First-principles data

crystal, space group, system, functional, remark, "defect–dislocation binding energy at EF = EV + 0.23 eV, positive for attraction [eV]", "defect–dislocation binding energy at EF = EV + 0.93 eV, positive for attraction [eV]"
silicon (Si), "Fd-3m, cubic", "N_Si at a Lomer edge dislocation, Burgers vector 1/2⟨110⟩, line along ⟨110⟩, glide plane (001), core structure: 5/7 ring, one defect per 15.4 Å of line", HSE06 on r²SCAN geometries, the same calculation in r2SCAN missed its lab check; the crystal between the cell's cores is strongly sheared, 2.57, 2.08